{"compound": "Na5Fe2Au3O10", "space_group": "C2/m, no. 12", "method": "the learned potential PET-OMATPES, at its own relaxed structure and not DFT's", "volume in a learned potential, at its own relaxed structure [Å³ per atom]": 12.93, "formation energy in a learned potential, at its own relaxed structures [eV per atom]": -1.168, "energy above rivals in a learned potential, at its own relaxed structures [meV per atom]": 60}
{"compound": "Tb2Ir2CuB", "space_group": "C2/m, no. 12", "method": "the learned potential PET-OMat, at its own relaxed structure and not DFT's", "volume in a learned potential, at its own relaxed structure [Å³ per atom]": 16.08, "formation energy in a learned potential, at its own relaxed structures [eV per atom]": -0.391, "energy above rivals in a learned potential, at its own relaxed structures [meV per atom]": 271}
{"compound": "Ca2OsC", "space_group": "Immm, no. 71", "method": "the learned potential PET-MAD, at its own relaxed structure and not DFT's", "volume in a learned potential, at its own relaxed structure [Å³ per atom]": 23.62, "formation energy in a learned potential, at its own relaxed structures [eV per atom]": -0.041, "energy above rivals in a learned potential, at its own relaxed structures [meV per atom]": 98}
{"compound": "TlU2O6", "space_group": "P4/mmm, no. 123", "method": "the learned potential PET-OMATPES, at its own relaxed structure and not DFT's", "volume in a learned potential, at its own relaxed structure [Å³ per atom]": 16.88, "formation energy in a learned potential, at its own relaxed structures [eV per atom]": -2.981, "energy above rivals in a learned potential, at its own relaxed structures [meV per atom]": 47}
{"compound": "Ni5Al3Si", "space_group": "P-62m, no. 189", "method": "the learned potential PET-OMATPES, at its own relaxed structure and not DFT's", "volume in a learned potential, at its own relaxed structure [Å³ per atom]": 11.60, "formation energy in a learned potential, at its own relaxed structures [eV per atom]": -0.489, "energy above rivals in a learned potential, at its own relaxed structures [meV per atom]": 136}
{"compound": "Li5GeO4", "space_group": "P-1, no. 2", "method": "the learned potential PET-MAD, at its own relaxed structure and not DFT's", "volume in a learned potential, at its own relaxed structure [Å³ per atom]": 9.87, "formation energy in a learned potential, at its own relaxed structures [eV per atom]": -1.970, "energy above rivals in a learned potential, at its own relaxed structures [meV per atom]": 85}
{"compound": "RePdPt7Pb", "space_group": "I4/mmm, no. 139", "method": "the learned potential PET-MAD, at its own relaxed structure and not DFT's", "volume in a learned potential, at its own relaxed structure [Å³ per atom]": 15.92, "formation energy in a learned potential, at its own relaxed structures [eV per atom]": -0.100, "energy above rivals in a learned potential, at its own relaxed structures [meV per atom]": 32}
{"compound": "U2Re2Os", "space_group": "R-3m, no. 166", "method": "the learned potential PET-OMATPES, at its own relaxed structure and not DFT's", "volume in a learned potential, at its own relaxed structure [Å³ per atom]": 18.28, "formation energy in a learned potential, at its own relaxed structures [eV per atom]": -0.021, "energy above rivals in a learned potential, at its own relaxed structures [meV per atom]": 99}